First-principles data

We ran r2SCAN+D3(BJ) on a neutral zinc vacancy defect in Mg3ZnO4 (Cmmm) (32-atom cell) and found that its total spin magnetic moment of the cell is 2 Bohr magnetons and its maximum local spin moment is 0.205 Bohr magnetons.
When a neutral Li vacancy in LiI (P63mc) (under -1.2% of biaxial strain in the (0001) plane, 36-atom cell) is calculated with DFT (PBE), the total spin magnetic moment of the cell is 1 Bohr magnetons and the maximum local spin moment is 0.098 Bohr magnetons.
When a neutral nitrogen vacancy defect (site 4 of 6) in Al3InGa2N6 (P1) (36-atom cell) is calculated with DFT (PBE) (remark: doubtful: the moment doesn't fit the electron count, so bands are partly filled on this k-mesh), the total spin magnetic moment of the cell is 0.564 Bohr magnetons and the maximum local spin moment is 0.041 Bohr magnetons.
When an antimony dopant on a lead site (site 3 of 3) in Pb6SeTe5 (P-3m1) (1 in 18) is calculated with DFT (PBEsol) (remark: doubtful), the total spin magnetic moment of the cell is 0.264 Bohr magnetons and the maximum local spin moment is 0.019 Bohr magnetons.
We ran DFT (PBE) on a neutral aluminum vacancy defect in MgInAlO4 (R3m) (28-atom cell) and found that its total spin magnetic moment of the cell is 3 Bohr magnetons and its maximum local spin moment is 0.506 Bohr magnetons.
When a nitrogen dopant on an oxygen site (site 3 of 3) in β-Ga2O3 (C2/m) (1 in 18) is calculated with DFT (PBEsol), the total spin magnetic moment of the cell is 1 Bohr magnetons and the maximum local spin moment is 0.590 Bohr magnetons.
We ran SCAN on a neutral titanium vacancy defect in SrPbTi2O6 (Pmm2) (30-atom cell) and found that its total spin magnetic moment of the cell is 2 Bohr magnetons and its maximum local spin moment is 0.504 Bohr magnetons.
We ran AM05 on Li substituting for Zn in ScZnAlO4 (R3m) (under -3% of biaxial strain in the (0001) plane (on the ordered crystal's own axes), 1 in 4) (remark: doubtful) and found that its total spin magnetic moment of the cell is 0.000 Bohr magnetons and its maximum local spin moment is 0.000 Bohr magnetons.